GeIn2Te4 in R3m, sheet, 1 layer / r2SCAN+rVV10 / mean distance to the nearest neighbour 2.888 Å / height between the outermost atoms 10.59 Å / lattice constant a 4.193 Å
TiTaAl4 in P2/m, (100) surface, 18.1 Å film / DFT (LDA) / mean distance to the nearest neighbour 2.682 Å / distance between the film's outermost nuclei 16.39 Å / shortest distance between two atoms 2.630 Å
In2PSb in P3m1, (11-20) surface, 4.4 Å film / DFT-PBEsol / mean distance to the nearest neighbour 2.558 Å / distance between the film's outermost nuclei 3.167 Å / shortest distance between two atoms 2.485 Å
trigonal CdHgSSe in #156, (11-20) slab, 8.6 Å thick / DFT-PBE / mean distance to the nearest neighbour 2.555 Å / distance between the film's outermost nuclei 7.017 Å / shortest distance between two atoms 2.495 Å
D022 NbPd3, (100) slab, 3.9 Å thick / DFT-PBEsol / mean distance to the nearest neighbour 2.605 Å / distance between the film's outermost nuclei 2.323 Å / shortest distance between two atoms 2.567 Å
1T-TiSe2 in P-3m1, sheet, 4 layers / PBE+D3(BJ) / mean distance to the nearest neighbour 2.542 Å / height between the outermost atoms 20.86 Å / mean spacing of the layers 5.908 Å
Sn2SeS3 in P-3m1, sheet, 2 layers / PBE+D3(BJ) / mean distance to the nearest neighbour 2.612 Å / height between the outermost atoms 9.162 Å / mean spacing of the layers 5.886 Å
TiFe, (110) film, about 12 Å thick, with Ru for the outermost Fe / DFT-PBEsol / mean distance to the nearest neighbour 2.518 Å / height between the outermost atoms 10.56 Å / distance from a replaced site to the nearest atom of the rest of the film 2.509 Å
Zn2SeTe in P3m1, (11-20) surface, 8.4 Å film / DFT-PBE / mean distance to the nearest neighbour 2.484 Å / distance between the film's outermost nuclei 7.020 Å / shortest distance between two atoms 2.405 Å
tetragonal LaNO4 in #141, (110) slab, 10.0 Å thick / DFT-PBE / mean distance to the nearest neighbour 1.570 Å / distance between the film's outermost nuclei 9.188 Å / shortest distance between two atoms 1.322 Å
LiInO2 in I41/amd, (001) surface, 4.6 Å film / DFT-PBEsol / mean distance to the nearest neighbour 2.148 Å / distance between the film's outermost nuclei 2.391 Å / shortest distance between two atoms 2.125 Å
trigonal GaAlNAs in #156, (11-20) slab, 5.4 Å thick / DFT-PBEsol / mean distance to the nearest neighbour 2.003 Å / distance between the film's outermost nuclei 4.538 Å / shortest distance between two atoms 1.810 Å
WSiGe in P3212, (0001) surface, 4.5 Å film / DFT-PBEsol / mean distance to the nearest neighbour 2.522 Å / distance between the film's outermost nuclei 2.926 Å / shortest distance between two atoms 2.464 Å
Cd5SeTe4 in R3m, (010) surface, 9.1 Å film / DFT-PBEsol / mean distance to the nearest neighbour 2.709 Å / distance between the film's outermost nuclei 7.424 Å / shortest distance between two atoms 2.577 Å
trigonal Cs2PdC2 in #164, (11-20) slab, 11.5 Å thick / DFT-PBE / mean distance to the nearest neighbour 2.167 Å / distance between the film's outermost nuclei 8.946 Å / shortest distance between two atoms 1.271 Å
tetragonal zirconium orthosilicate in #119, (100) slab, 5.6 Å thick / DFT-PBEsol / mean distance to the nearest neighbour 1.765 Å / distance between the film's outermost nuclei 4.713 Å / shortest distance between two atoms 1.625 Å
Rb5Sr2Bi3 in I4/mmm, (100) surface, 11.7 Å film / DFT-PBEsol / mean distance to the nearest neighbour 3.549 Å / distance between the film's outermost nuclei 9.805 Å / shortest distance between two atoms 3.295 Å
tetragonal CaNi2Ge2 in #139, (100) slab, 8.1 Å thick / DFT-PBEsol / mean distance to the nearest neighbour 2.434 Å / distance between the film's outermost nuclei 6.466 Å / shortest distance between two atoms 2.288 Å
CuAl2-type CrSb2 in I4/mcm, (101) surface, 4.2 Å film / DFT-PBEsol / mean distance to the nearest neighbour 2.894 Å / distance between the film's outermost nuclei 2.829 Å / shortest distance between two atoms 2.829 Å
PdMg3 in Pm-3m, (111) surface, 7.2 Å film / DFT-PBEsol / mean distance to the nearest neighbour 2.821 Å / distance between the film's outermost nuclei 4.915 Å / shortest distance between two atoms 2.712 Å
monoclinic Ga2Al2P3As in #8, (010) slab, 7.8 Å thick / DFT-PBE / mean distance to the nearest neighbour 2.357 Å / distance between the film's outermost nuclei 6.591 Å / shortest distance between two atoms 2.313 Å
GaBi, (110) film, about 13 Å thick, with P for the outermost Bi / DFT-PBEsol / mean distance to the nearest neighbour 2.564 Å / height between the outermost atoms 10.69 Å / distance from a replaced site to the nearest atom of the rest of the film 2.333 Å
ScTiCN in R3m, (11-20) surface, 9.4 Å film / DFT-PBE / mean distance to the nearest neighbour 2.047 Å / distance between the film's outermost nuclei 7.842 Å / shortest distance between two atoms 1.973 Å
monoclinic Pt3Au in #15, (001) slab, 4.6 Å thick / DFT-PBEsol / mean distance to the nearest neighbour 2.718 Å / distance between the film's outermost nuclei 2.675 Å / shortest distance between two atoms 2.696 Å